First-principles data

compound & symmetry & method & atomic volume [Å3/atom] \\
\hline
Al2SeS2 & Cc & r2SCAN+rVV10 & 22.4 \\